Crystal  Case  Method  Remark  Result
SiH$_{3}$ on the bare iridium (111) surface  molecular adsorption, coverage 0.98 nm⁻²  vdW-DF2  at best metastable, as a reacted form is lower in r2SCAN+rVV10  shortest interfacial Si-Ir bond, adsorbate Si to substrate Ir 2.45 Å
SiHI$_{2}$ adsorbate on IrSi(011) with Si termination, indexed with axes b < a < c  -  rev-vdW-DF2  some starts fell apart, so it may be short-lived  nearest-neighbour Si_ads–Ir_surf distance 2.30 Å; nearest-neighbour H_ads–Ir_surf distance 1.80 Å; nearest-neighbour I_ads–Si_surf distance 2.77 Å; largest I-Si bond length inside the adsorbate 2.65 Å; Si–H bond distance in the adsorbate 1.69 Å